Q: What does HSE06 hybrid DFT give for Ru2PtAgAl6 [Amm2]?
A: The theoretical band gap is 0.00 eV.

Task: estimate the HSE06 hybrid DFT result for V₄Cr [R-3m, #166] (remark: doubtful: it includes the strain energy of another functional's geometry).
Answer: formation energy 0.16 eV per atom

Q: What does HSE06 hybrid DFT give for VPtSe2Te2 [P-3m1] (remark: doubtful: it includes the strain energy of another functional's geometry)?
A: The formation energy is -0.52 eV per atom.

Q: What does r²SCAN+D3(BJ) give for InLaS₂ [R-3m, #166] (remark: doubtful: it includes the strain energy of another functional's geometry)?
A: The formation energy is -0.95 eV per atom.

Q: What does HSE06 hybrid DFT give for Y₃CoAlS₇ [P6₃, #173] (remark: doubtful: the run may have ended in a false, metastable or unconverged electronic or spin state)?
A: The theoretical band gap is 0.00 eV.

Q: What does r2SCAN meta-GGA give for RhNiP [P4/nmm, #129]?
A: The volume is 11.9 Å³ per atom.

Task: estimate the HSE06 hybrid DFT result for Ca₄Sn₃O₁₀ [I4/mmm, #139].
Answer: theoretical band gap 3.89 eV

Q: What does GLLB-SC give for BeSe [P6₃/mmc, #194] (at 2 GPa)?
A: The theoretical smallest direct gap is 3.306 eV.
When BeSe (zincblende, F-43m) at ambient pressure is measured, the smallest direct gap is 5.5 eV (direct gap at zone centre).

Task: estimate the BEEF-vdW result for 1T-HfS₂.
Answer: shear modulus (Hill average) 18.73 GPa, Young's modulus (Hill average) 46.20 GPa, elastic constant C11 131.2 GPa, elastic constant C12 24.35 GPa and elastic constant C13 5.11 GPa

Q: What does HLE16 give for BaSr3Pb4Bi4S2 [Amm2]?
A: The hole mass (harmonic mean over directions) is 0.403 m_e.

Task: estimate the vdW-DF3-opt2 result for PbSnSe₃ [P4/mbm, #127].
Answer: density of states within about 0.2 eV of the Fermi level 0.393 states/eV per atom

Task: estimate the HSE06 hybrid DFT result for Sr₂In₆Ga [P-3m1, #164].
Answer: formation energy -0.35 eV per atom

Q: What does LAK give for ZrCo2Sb2 [P-3m1] (at 3 GPa)?
A: The density of states within about 0.2 eV of the Fermi level is 0.642 states/eV per atom.

Q: What does optB88-vdW give for ZrPt₂Se₃Te₃ [P3m1, #156]?
A: The formation energy is -0.53 eV per atom.

Task: estimate the HSE06 hybrid DFT result for FeZn₂Al₆ [P-62m, #189] (remark: doubtful: it includes the strain energy of another functional's geometry).
Answer: formation energy 0.05 eV per atom

Task: estimate the DFT (PBEsol) result for EuFCl [P4/nmm, #129] (uniaxially strained by +2% along [001]).
Answer: mean transverse strain -0.711 %

Task: estimate the DFT-LDA result for MnCo₃Ga₂ [P-3m1, #164] (at 3 GPa).
Answer: net magnetic moment 0.71 μB per atom

Task: estimate the HSE06 hybrid DFT result for Na3VTe4 [R3m] (at 1.5 GPa).
Answer: theoretical band gap 0.77 eV

Q: What does HSE06 hybrid DFT give for MnPt₂Al [Cmmm, #65] (remark: not the ground state)?
A: The density of states within about 0.2 eV of the Fermi level is 0.202 states/eV per atom, the spin polarisation near the Fermi level is 7.09 %, the shear modulus (Hill average) is 85.58 GPa, the Young's modulus (Hill average) is 221.9 GPa, the largest spin moment on one atom is 4.363 μB and the Poisson's ratio (Hill average) is 0.296.

Q: What does r2SCAN meta-GGA give for B6As5Sb [Cm] (remark: doubtful: it includes the strain energy of another functional's geometry)?
A: The formation energy is 0.00 eV per atom.

Task: estimate the MACE-MPA-0 (machine-learned potential) result for Ni2CuAl3 [P3m1] (on the lattice of Ni2AgAl3).
Answer: bulk modulus 74 GPa

Q: What does DFT (PBEsol) give for AgCdAlTe₃ [Cm, #8] (+1.6% biaxial (001) strain at constant perpendicular cell length)?
A: The theoretical band gap is 0.37 eV.

Q: What does AM05 give for ZnTe [P6₃/mmc, #194] (at 4 GPa)?
A: The reflectance at 589 nm is 33.92 %, the refractive index at 589 nm is 3.730, the extinction coefficient at 589 nm is 0.452, the refractive index at 193 nm is 1.430 and the extinction coefficient at 193 nm is 2.062.
In experiments on ZnTe (cubic, F-43m) at ambient pressure, the refractive index is 2.99 (at 633 nm).

Task: estimate the revTPSS result for delta-Pd₂Al₃ [P-3m1, #164] ([0001], [11-20] shear strain component = +1.12%).
Answer: theoretical band gap 0.00 eV

Task: estimate the MACE-MPA-0 (machine-learned potential) result for PtNiCu₃Al₅ [P4mm, #99].
Answer: elastic constant C44 77.21 GPa, Poisson's ratio (Hill average) 0.410, longitudinal speed of sound in a polycrystal 4.972 km/s, transverse speed of sound in a polycrystal 1.941 km/s and elastic Debye temperature 277.5 K

Q: What does DFT (PBEsol) give for TaCoSi [F-43m]?
A: The theoretical smallest direct gap is 1.578 eV.

Task: estimate the TASK result for KNa4Cl5 [Immm].
Answer: theoretical smallest direct gap 8.579 eV

Q: What does DFT (PBEsol) give for Sn3SeTe2 [P-3m1] (on the lattice of Pb3SeTe2) (remark: without LO-TO splitting)?
A: The highest zone-center phonon frequency is 128 cm⁻¹.

Q: What does r2SCAN meta-GGA give for Ca₄Ni₄Pb [C2/m, #12]?
A: The volume is 21.6 Å³ per atom.

Q: What does DFT (PBEsol) give for HgPbZn₈Se₆Te₄ [C2, #5]?
A: The formation energy is -0.45 eV per atom.

Q: What does DFT (PBEsol) give for InGa₃Al₂N₆ [C222, #21]?
A: The longitudinal speed of sound in a polycrystal is 7.520 km/s, the transverse speed of sound in a polycrystal is 4.179 km/s and the elastic Debye temperature is 610.8 K.

Task: estimate the HSE06 hybrid DFT result for Mg₂GdAg [I4/mmm, #139] (at 4.5 GPa).
Answer: density of states within about 0.4 eV of the Fermi level 0.364 states/eV per atom and largest spin moment on one atom 7.372 μB